the gas-phase reaction SiI4 → SiI3 + I / PBE0-D3(BJ) / reaction enthalpy at 298 K 262.6 kJ/mol / reaction entropy at 298 K and 1 bar 154 J/(mol K)
α-PbO2-structured TiO2 with 1 Ti replaced by Sr and 2 O replaced by F in a cell of 8 formula units, lowest arrangement found, stress-free, space group P1 / r2SCAN+rVV10 (remark: not checked against measurements; the α-PbO2-type cell is partly reconstructed; the α-PbO2-type cell's phonons weren't tested) / mean bond length of Ti 1.906 Å / effective coordination number of Ti 4.9 / mean bond length of Sr 2.484 Å / effective coordination number of Sr 6.8
Si(100)-(2×1), with one H on each dimer atom, MoCl5 adsorbed on a full inhibitor layer of butylphosphonic acid (bound by BuPO3H2 + H* → PC4H10O3* + H2; 5.1 per nm²), less one molecule per cell,, 1.18 nm² cell / transition-state theory on HSE06-D3(BJ)//r2SCAN+rVV10 (remark: not checked against measurements; its electronic state is in doubt; with estimated vibrations) / Arrhenius activation energy of molecular desorption (400 °C) 0.52 eV / log10 of the rate constant of molecular desorption in s⁻¹ (250 °C) 11.5 / log10 of the rate constant of molecular desorption in s⁻¹ (400 °C) 12.7
CaTiO3 crystallized in a perovskite lattice, (001) film at 0% biaxial strain, space group Pnma, pseudocubic axes a ≤ b / PBEsol on r2SCAN+rVV10 geometries (remark: not checked against measurements) / mean Born effective charge of Ca along a 2.42 e / mean Born effective charge of Ca along b 2.45 e / mean Born effective charge of Ca along c 2.45 e / mean Born effective charge of Ti along a 7.01 e / mean Born effective charge of Ti along b 6.98 e / mean Born effective charge of Ti along c 6.97 e
transition state in the aqueous oxidation of the Si-Si bond of Si(OSiH3)3-SiH3 (a cluster model of silicon under its native oxide) by H2O2, 3 further explicit waters, etchant at 1 mol/L, one-step oxidation; at this point: 2 Si-O bonds form, Si-Si breaks, O-O breaks and 4 H transfers / ωB97M-V/SMD//B3LYP-D4 / Si-Si Wiberg bond order (bond to the leaving group) 0.64 / intrinsic atomic orbital charge on the central Si 1.60 e / intrinsic atomic orbital charge on the leaving Si 0.32 e / Si-O Wiberg bond order (forming bond) 0.59
vacuum-separated HfO2 (010) slab containing 6 cation planes and constructed from the non-centrosymmetric orthorhombic structure (space group Pca2_1), polar axis c, with 2 H2O taken up on each face per 26 Å² cell / r2SCAN on r2SCAN+rVV10 geometries (remark: not checked against measurements; sensitive to the arrangement of H) / magnitude of the difference between its faces' vacuum levels 0.00 eV
Al-doped ferroelectric orthorhombic HfO2 (Pca2_1) with 12.5% of the cations substituted, the dopants clustered on neighboring sites and charge-compensating vacancies on 3.12% of the O sites, stress-free, Hf28Al4O62 cell, uniform polarization reversal with the polar and spacer layers swapping roles / PBEsol (remark: not checked against measurements) / switching barrier 71.5 meV per formula unit / energy of the reversed state relative to the start, with the dopants left in place 31.0 meV per formula unit / spontaneous polarization (half the charge switched along c) 45.4 μC/cm²
tantalum nitride (Ta4N3) [I4/mmm], vacancy-mediated nickel diffusion on the tantalum sublattice, an ordered alloy, rich limits set by the pure elements or spontaneous vacancies, ignoring other compounds / r2SCAN (remark: this method missed its lab check; diffusion in real samples may be far faster) / activation energy of diffusion with equilibrium vacancies (Ta-rich) 4.29 eV / activation energy of diffusion with equilibrium vacancies (N-rich) 4.01 eV
free pair of neutral helium and selenium atoms, lowest electronic state found, relative to the separate atoms / scalar-relativistic Hartree-Fock (remark: not checked against measurements) / interaction energy (0.3 Å apart) 569.6 eV / interaction energy (0.35 Å apart) 398.7 eV / interaction energy (0.4 Å apart) 291.6 eV / interaction energy (0.45 Å apart) 219.4 eV / interaction energy (0.5 Å apart) 167.2 eV / interaction energy (0.6 Å apart) 98.04 eV
H_i in a-InGaZnO4 (quench rate 270 K/ps), mean over sites / HSE06 + transition-state theory with r2SCAN prefactors (remark: a learned potential made the glass; not checked against measurements; in r2SCAN it would probably ionise first at some sites) / log10 of the lowest-barrier hop's rate per second (charge -1, H moves among the metals, at 100 °C) 2.0 / log10 of the lowest-barrier hop's rate per second (charge -1, H moves among the metals, at 250 °C) 5.2 / log10 of the lowest-barrier hop's rate per second (charge -1, H moves among the metals, at 400 °C) 7.0
free-standing GaSe monolayer with an Ti adatom / HSE06 (remark: such values missed their lab check) / transition level above valence band (+2/+1) 0.50 eV / transition level below conduction band (+2/+1) 2.35 eV / transition level relative to the vacuum level (+2/+1) -5.82 eV
conversion of Ta(CH3C(CH2)(CH3)N) to Ta plus CH3C(CH2)(CH3)N (all adsorbed) on an Al3Ta(110) slab terminated by Al atoms / harmonic transition-state theory on r2SCAN+rVV10//rev-vdW-DF2 (remark: the same calculation in rev-vdW-DF2 missed its lab check on barriers; the surface itself rearranges) / log10 of the forward rate constant in s⁻¹ (200 °C) -10.8 / log10 of the forward rate constant in s⁻¹ (300 °C) -6.7 / log10 of the forward rate constant in s⁻¹ (400 °C) -3.8 / log10 of the backward rate constant in s⁻¹ (300 °C, per site at unit coverages) 3.8
the reaction Ir(CH2CHCH2)(CO)3(g) + 1/2 H2(g) → Ir(s) + CH3CHCH2(g) + 3 CO(g) / ωB97M-V with measured sublimation enthalpies (remark: this method missed its lab check) / reaction enthalpy at 298 K 0.50 eV
isolated Ru adatom on clean m-ZrO2(-111), unreacted with the surface / HSE06+D3(BJ)//r2SCAN+rVV10 (remark: the same calculation in r2SCAN+rVV10 missed its lab check; rests on an intact structure that is metastable against reacting with the surface; the program warned about an electronic state) / binding energy against the free atom (positive if bound) 2.26 eV
product complex for the gas-phase protonolysis reaction Rh(CH2CHCH2)(CO)2 + HCOOH → Rh(HCOO)(CO)2 + CH3CHCH2, singlet / PBE0-D3(BJ)//ωB97X-D3(BJ) (remark: not checked against measurements) / enthalpy at 298 K relative to the separated reactants -44.5 kJ/mol
gas-phase dissociative ionization e⁻ + RhCp(CO)(SMe2) → Rh(CO)(SMe2)⁺ + Cp + 2 e⁻ / ωB97M-V//ωB97X-D3(BJ) (remark: not checked against measurements; a ground state's spin is unsure) / thermochemical threshold energy at 0 K 10.03 eV
substrate-free 1L 2H-MoTe2 containing an intralayer Te interstitial / r2SCAN+rVV10 (remark: the same atoms are lower as another defect; an unsure charge correction; such values missed their lab check) / transition level above valence band (-1/-2) 1.76 eV / transition level below conduction band (-1/-2) -0.59 eV / transition level relative to the vacuum level (-1/-2) -3.32 eV
O vacancy near the amorphous HfO2/amorphous Al2O3 interface, 0.9 Å into the amorphous HfO2 from interface 1, total charge +2, reaction: H in the O vacancy + H on a nearby anion → the vacancy + H2 / HSE06 + transition-state theory with a kT/h prefactor (remark: one path at one site in one model; may include a change elsewhere in the stack; the products have a lower arrangement; not checked against measurements) / log10 of the zero-point-corrected reverse rate per second (at 125 °C) 6.9 / log10 of the zero-point-corrected reverse rate per second (at 400 °C) 9.6
an isolated pair of neutral As and Kr atoms, lowest electronic state found, spin-unrestricted / scalar-relativistic MP2 (remark: unlike r2SCAN's) / net number of unpaired spins (2.4 Å apart) 3
4-atom Mo cluster on hydroxylated α-Al2O3(0001), with 15.3 bridging OH per nm², lowest form found, unreacted with the surface / PBEsol (remark: the same calculation in r2SCAN+rVV10 missed its lab check) / energy per atom relative to the bulk metal 3.55 eV / binding energy per atom against free atoms (positive if bound) 3.57 eV / energy to split into adsorbed clusters of 2 and 2 atoms 2.63 eV
non-polar Pbcn phase of Hf0.5Zr0.5O2 with 3.12% of the cations replaced by Co and 1.56% of the O sites vacant for charge compensation, stress-free, one quasi-random Zr16Hf15CoO63 cell / PBEsol (remark: not checked against measurements) / energy relative to the polar Pca21 phase 113.6 meV per formula unit
(Y, Nb) co-doped monoclinic Hf0.5Zr0.5O2 (P21/c) with 12.5% Y and 12.5% Nb on the cation sites, stress-free, one quasi-random Hf12Zr12Y4Nb4O64 cell / r2SCAN+rVV10 (remark: not checked against measurements) / Hill bulk modulus 157 GPa / Hill shear modulus 90 GPa
a-InGaZnO (In:Ga:Zn = 2:2:1), 14 Zn atoms, defect-free, quenched sample 4 / HSE06 on r2SCAN geometries (remark: such values missed their lab check; a learned potential made the glass) / mean size of the quadrupole coupling C_Q of ⁶⁷Zn (over all) 18.4 MHz / mean size of the quadrupole coupling C_Q of ⁶⁷Zn (over the 8 bonded to 4 O) 18.9 MHz / mean size of the quadrupole coupling C_Q of ⁶⁷Zn (over the 6 bonded to 5 O) 17.9 MHz
wurtzite zinc oxide [P6_3mc], carbon interstitial / r2SCAN with HSE06 band edges (remark: a lower state may be missing; an unsure finite-size correction; the host's gap may be too narrow) / transition level above valence band (+4/+2) 1.19 eV / transition level below conduction band (+4/+2) 1.35 eV